Computed values

r2SCAN on r2SCAN+rVV10 geometries gives a surface Rh atom (bonded to 9 Rh, and to Ga of the adsorbate; level with the adsorbate-free surface's top heavy atom; one of 2 alike) beside reacted GaMe3 (split into CH3Ga (on Rh) and 2 × CH3 (on Rh)) on clean Rh(111) (adsorbed at an areal density of 1.01/nm²) (remark: other products may be lower) a ground-state q_Bader(Rh) of -0.20 e, a final-state partial charge on Rh from Bader analysis, including the charge of the core hole of -0.29 e and a spread of the Rh 3d5/2 initial-state shifts across like atoms (highest minus lowest) of 0.09 eV. r2SCAN meta-GGA gives an extra Rh atom in amorphous Si3N4 (charge +2, mean over cells' lowest sites) (remark: a learned potential made the glass; the guest binds to a flaw of the glass in some cells) a Bader charge of Rh of 0.57 e and a M_tot of 1 μ_B.